Computed values

monoclinic Ag2PdSn (space group Pm), -1% uniaxial strain along [001] | MACE-MPA-0 (machine-learned potential) | cell volume per atom: 18.3 Å³ per atom